Calculated properties

crystal & space group & system & functional & remark & result \\
\hline
FeO & P6$_{3}$/mmc & - & PBEsol & doubtful & net magnetization 2.00 Bohr magnetons per atom \\
Mn3Cr3Ge2 & R32 & - & PBEsol & - & E$_{f}$ -0.14 eV per atom \\
Ca$_{2}$MoO$_{4}$ & I4/mmm & - & PET-OMat-S (machine-learned potential) & - & volume 13.8 A^3/atom \\
BiO$_{6}$SbSc$_{2}$ & R3 & - & r2SCAN & - & length of lattice vector a 5.835 Å; lattice constant c 14.77 Å; density 5.910 g/cm^3; mean nearest-neighbour distance 2.043 Å \\
Al$_{3}$BNP$_{3}$ & Cm & +2% biaxial (010) strain at constant perpendicular cell length & mBEEF & - & optical transition energy (median) 5.414 eV \\
HfMo$_{3}$N$_{4}$ & C2/m & -3% strain along the [001] axis, no transverse cell relaxation & r2SCAN & - & mean nearest-neighbour distance 2.157 Å; shortest bond length from Hf to its first coordination sphere 2.201 Å; longest Hf–neighbour distance in the first coordination sphere 2.227 Å \\
lithium aluminum diselenide (LiAlSe₂) & #122 & - & r2SCAN & doubtful: it includes the strain energy of another functional's geometry & E$_{f}$ -1.26 eV per atom \\
CO2 & Pnma & started as Pnma & SevenNet-l3i5+D3(BJ) (machine-learned potential) & doubtful: it relaxed to a cell whose proportions differ from the given one's by over 8% & E$_{f}$ -1.32 eV per atom \\
BiLa$_{3}$Se$_{2}$ & P$\bar{3}$m1 & biaxially strained by +0.5% in the (0001) plane & PBEsol & - & volume 29.9 A^3/atom \\
CIn$_{5}$N$_{4}$ & I4/m & - & PET-OMAD-S (machine-learned potential) & - & Voigt–Reuss–Hill shear modulus 88.26 GPa; VRH Young's modulus 224.3 GPa; elastic tensor component C$_{11}$ 269.9 GPa; elastic tensor component C$_{12}$ 103.7 GPa; elastic tensor component C$_{13}$ 115.4 GPa; elastic tensor component C$_{33}$ 260.1 GPa \\
AsMg$_{2}$O$_{6}$Y & R3 & - & rSCAN & - & E$_{f}$ -2.70 eV per atom \\
Rb2CaMgSb2 & Ima2 & - & PET-MAD-S 1.6 (machine-learned potential) & - & E$_{f}$ -0.87 eV per atom \\